crystal  system  theory  remark  C_Q (e²qQ/h) of ¹⁷O [MHz]
amorphous InGaZnO₄ quenched at 270 K/ps  O atom (bonded to 1 In, 2 Ga and 1 Zn at 1.85 to 2.17 Å), sample 3, generated by quenching, no defect introduced  r2SCAN with semicore states  such values missed their lab check; a learned potential made the glass  1.97